{"compound": "clean (0001) surface of ruthenium", "system": "reaction HfCpCl3 → C5H4Cl3Hf* + H* (by C-H scission; HfCpCl3 = trichloro(cyclopentadienyl)hafnium) at a full inhibitor layer of butanethiol (bound by BuSH → C4H9S* + ½ H2; 5.7 per nm²), cell footprint 1.57 nm², gas pressure set to 10 Pa", "method": "transition-state theory on optB88-vdW//r2SCAN+rVV10", "remark": "not checked against measurements; from a constrained structure, not a true saddle; the inhibitors move aside, over an unknown barrier; with estimated vibrations", "log10 of the first-order rate constant for reaction of the adsorbed species, in s⁻¹, at 250 °C": -42.4}
{"compound": "a-Al2O3 with an OH site density of 7.2 sites/nm²", "system": "reaction Ru(C6H6)(chd) → Ru(C6H6)* + chd (with further changes of bonds; Ru(C6H6)(chd) = (benzene)(1,3-cyclohexadiene)ruthenium), cell footprint 1.11 nm², gas pressure set to 10 Pa", "method": "transition-state theory on rev-vdW-DF2//r2SCAN+rVV10", "remark": "this method missed its lab check on sticking probabilities; a lower path may exist; crowded by its periodic images; includes a surface proton's move; one patch of a glass that a learned potential made; other bonds change too; the slab has a lower form; with estimated vibrations", "log10 of the first-order rate constant for reaction of the adsorbed species, in s⁻¹, at 250 °C": -8.1}
{"compound": "a-TiO2 with an OH site density of 4.1 sites/nm²", "system": "reaction [C2H3O2]* + MoCl5 → Cl* + [C2H3O2]MoCl4* at a full inhibitor layer of acetic acid (bound by AcOH + OH* → C2H3O2* + H2O; 4.1 per nm²), less one molecule per cell,, cell footprint 1.46 nm², gas pressure set to 10 Pa", "method": "transition-state theory on optB88-vdW//r2SCAN+rVV10", "remark": "not checked against measurements; an unconfirmed saddle; one patch of a glass that a learned potential made; other bonds change too; with estimated vibrations", "log10 of the first-order rate constant for reaction of the adsorbed species, in s⁻¹, at 400 °C": 5.6}
{"compound": "a-SiO2 with an OH site density of 4.1 sites/nm²", "system": "reaction RuCpEt(CO)2 → Ru(C5H5)Et(CO)* + CO (RuCpEt(CO)2 = dicarbonyl(cyclopentadienyl)(ethyl)ruthenium) at a full inhibitor layer of (dimethylamino)trimethylsilane (bound by SiMe3(NMe2) + H* → SiC3H9* + C2H7N; 2.8 per nm²), cell footprint 1.45 nm², gas pressure set to 10 Pa", "method": "transition-state theory on HSE06-D3(BJ)//r2SCAN+rVV10", "remark": "not checked against measurements; from a constrained structure, not a true saddle; one patch of a glass that a learned potential made; the slab has a lower form; with estimated vibrations", "log10 of the first-order rate constant for reaction of the adsorbed species, in s⁻¹, at 250 °C": -32.9}
{"compound": "amorphous Ta2O5 with 4.7 OH per nm²", "system": "reaction O-H* + Ru(EtCp)(NC4H4) → O-Ru(NC4H4)* + EtCpH (Ru(EtCp)(NC4H4) = (ethylcyclopentadienyl)(pyrrolyl)ruthenium), 1.27 nm² cell, gas at 10 Pa", "method": "transition-state theory on HSE06-D3(BJ)//r2SCAN+rVV10", "remark": "r2SCAN+rVV10 missed its lab check on sticking probabilities; one patch of a glass that a learned potential made; the slab has a lower form; with estimated vibrations", "log10 of the first-order rate constant for reaction of the adsorbed species, in s⁻¹, at 250 °C": -10.3}
{"compound": "amorphous Si3N4 with 4.3 NH2 and 4.3 NH per nm²", "system": "reaction N-[C4H8O]* + Hf(OtBu)4 → N-Hf(OtBu)3* + [C4H8O]OtBu* (Hf(OtBu)4 = tetrakis(tert-butoxo)hafnium) at a full inhibitor layer of butanal (bound by butanal → C4H8O*; 0.9 per nm²), 1.16 nm² cell, gas at 10 Pa", "method": "transition-state theory on optB88-vdW//r2SCAN+rVV10", "remark": "not checked against measurements; a higher saddle may lie on the way; an unconfirmed saddle; crowded by its periodic images; its edge-sharing tetrahedra may be unusually reactive; one patch of a glass that a learned potential made; the slab has a lower form; with estimated vibrations", "log10 of the first-order rate constant for reaction of the adsorbed species, in s⁻¹, at 250 °C": -14.2}
{"compound": "Cu2O(100) with bridging OH at an areal density of 5.6/nm², standing in for copper's native oxide", "system": "reaction HfCp2Me2 → Hf(C5H5)2Me* + Me* (with one of the surface's OH pulled off it and onto the Hf in the product's settled form, so that the unit has no bond to the surface; HfCp2Me2 = bis(cyclopentadienyl)dimethylhafnium), cell footprint 1.43 nm², gas pressure set to 10 Pa", "method": "transition-state theory on HSE06-D3(BJ)//r2SCAN+rVV10", "remark": "r2SCAN+rVV10 missed its lab check on sticking probabilities; with estimated vibrations", "log10 of the first-order rate constant for reaction of the adsorbed species, in s⁻¹, at 250 °C": 1.9}
{"compound": "clean (110) surface of molybdenum", "system": "reaction [C6H17N2Si]* + Mo(MeCp)(CO)2(NO) → [C6H17N2Si]Mo(MeCp)(CO)(NO)* + CO (Mo(MeCp)(CO)2(NO) = dicarbonyl(methylcyclopentadienyl)(nitrosyl)molybdenum) at a full inhibitor layer of bis(dimethylamino)dimethylsilane (bound by SiMe2(NMe2)2 → SiC6H17N2* + ½ H2; 2.0 per nm²), cell footprint 1.54 nm², gas pressure set to 10 Pa", "method": "transition-state theory on rev-vdW-DF2//r2SCAN+rVV10", "remark": "not checked against measurements; an unconfirmed saddle; with estimated vibrations", "log10 of the first-order rate constant for reaction of the adsorbed species, in s⁻¹, at 250 °C": -12.3}
{"compound": "a-HfO2 with an OH site density of 6.7 sites/nm²", "system": "reaction [C6H6N]* + Ru(EtCp)2 → EtCp* + [C6H6N]Ru(EtCp) (Ru(EtCp)2 = bis(ethylcyclopentadienyl)ruthenium) at a full inhibitor layer of aniline (bound by aniline + OH* → C6H6N* + H2O; 4.2 per nm²), cell footprint 1.19 nm², gas pressure set to 10 Pa", "method": "transition-state theory on optB88-vdW//r2SCAN+rVV10", "remark": "not checked against measurements; from a constrained structure, not a true saddle; one patch of a glass that a learned potential made; with estimated vibrations", "log10 of the first-order rate constant for reaction of the adsorbed species, in s⁻¹, at 250 °C": -41.9}
{"compound": "clean (100) surface of TiN", "system": "reaction RuO4 → RuO3* + O* at a full inhibitor layer of benzotriazole (bound by benzotriazole → C6H4N3* + ½ H2; 5.0 per nm²), cell footprint 1.78 nm², gas pressure set to 10 Pa", "method": "transition-state theory on rev-vdW-DF2//r2SCAN+rVV10", "remark": "not checked against measurements; from a constrained structure, not a true saddle; the adsorbed precursor is ionized, so this holds only at about one per cell; the top may be a constrained point on the way into the layer; with estimated vibrations", "log10 of the first-order rate constant for reaction of the adsorbed species, in s⁻¹, at 250 °C": -18.5}
{"compound": "clean (110) surface of tungsten", "system": "reaction [C4H9N]H* + Hf(NMe2)4 → [C4H9N]Hf(NMe2)3* + HNMe2 (Hf(NMe2)4 = tetrakis(dimethylamido)hafnium) at a full inhibitor layer of butylamine (bound by BuNH2 → C4H10N* + ½ H2; 6.1 per nm²), less one molecule per cell,, cell footprint 1.48 nm², gas pressure set to 10 Pa", "method": "transition-state theory on rev-vdW-DF2//r2SCAN+rVV10", "remark": "not checked against measurements; from a constrained structure, not a true saddle; with estimated vibrations", "log10 of the first-order rate constant for reaction of the adsorbed species, in s⁻¹, at 250 °C": -61.4}
{"compound": "bare Co(0001)", "system": "reaction CoCp2 → Co(C5H5)* + C5H5* (CoCp2 = bis(cyclopentadienyl)cobalt) at a full inhibitor layer of acetylacetone (enol) (bound by Hacac → C5H7O2* + ½ H2; 2.7 per nm²), 1.47 nm² cell, gas at 10 Pa", "method": "transition-state theory on rev-vdW-DF2//r2SCAN+rVV10", "remark": "not checked against measurements; a structure isn't fully relaxed; a surface atom is drawn up, over an unknown barrier; from a constrained structure, not a true saddle; the inhibitors move aside, over an unknown barrier; with estimated vibrations", "log10 of the first-order rate constant for reaction of the adsorbed species, in s⁻¹, at 250 °C": -37.0}
{"compound": "clean (111) surface of copper", "system": "reaction [C4H9S]* + HfCp(NMe2)3 → NMe2* + [C4H9S]Hf(C5H5)(NMe2)2* (HfCp(NMe2)3 = (cyclopentadienyl)tris(dimethylamido)hafnium) at a full inhibitor layer of diethyl sulfide (bound by Et2S → C4H9S* + ½ H2; 2.7 per nm²), less one molecule per cell,, cell footprint 1.48 nm², gas pressure set to 10 Pa", "method": "transition-state theory on optB88-vdW//r2SCAN+rVV10", "remark": "not checked against measurements; an unconfirmed saddle; with estimated vibrations", "log10 of the first-order rate constant for reaction of the adsorbed species, in s⁻¹, at 250 °C": -7.2}
{"compound": "hydroxylated monoclinic ZrO2(-111), with 4.5 bridging OH per nm²", "system": "reaction [C5H13O2Si]* + HfCl4 → Cl* + [C5H13O2Si]HfCl3* at a full inhibitor layer of trimethoxy(propyl)silane (bound by Si(nPr)(OMe)3 + H* → SiC5H13O2* + CH4O; 2.3 per nm²), less one molecule per cell,, 1.33 nm² cell, gas at 10 Pa", "method": "transition-state theory on ωB97M-V//r2SCAN+rVV10", "remark": "not checked against measurements; with estimated vibrations", "log10 of the first-order rate constant for reaction of the adsorbed species, in s⁻¹, at 250 °C": -18.9}
{"compound": "amorphous WO3 with 4.1 OH per nm² (a model of tungsten's native oxide)", "system": "reaction Hf(MeCp)2Me2 → Hf(MeCp)2Me* + Me* (Hf(MeCp)2Me2 = dimethylbis(methylcyclopentadienyl)hafnium), 1.46 nm² cell, gas at 10 Pa", "method": "transition-state theory on optB88-vdW//r2SCAN+rVV10", "remark": "r2SCAN+rVV10 missed its lab check on sticking probabilities; one patch of a glass that a learned potential made; with estimated vibrations", "log10 of the first-order rate constant for reaction of the adsorbed species, in s⁻¹, at 250 °C": 4.8}